Calculated properties

Formula  System  experiment  Method  Mean high-frequency relative permittivity  Static refractive index n(0) averaged over directions  Birefringence (n<sub>e</sub> − n<sub>o</sub>)
α-cristobalite-like CO<sub>2</sub>  ε<sub>biax</sub> = -1.2% in the (001) plane  unstrained CO2 (solid, Pa-3): refractive index = 1.41 (at 589 nm)  LDA  3.312  1.820  0.019